[rev-vdW-DF2] reaction Rh(EtCp)(chd)* + O* → Rh(chd)* + cyclo[C(CH2CH3)(O)CHCHCHCH]* on Rh(211) precovered with 7.9 O per nm², 1.78 nm² cell, chd: 1,3-cyclohexadiene (remark: the surface itself rearranges; the layer rearranges into a higher form than its reference, and a lower one may exist; DFT didn't follow the whole path): length of the breaking Rh-C bond in the transition state = 2.28 angstrom, length of the forming C-O bond in the transition state = 3.00 angstrom, ν_imag of the transition state (magnitude, slab frozen) = 80 cm-1, Bader charge on the adsorbate in the transition state (net) = -0.24 e, ΔZPE‡ (forward) = -0.01 eV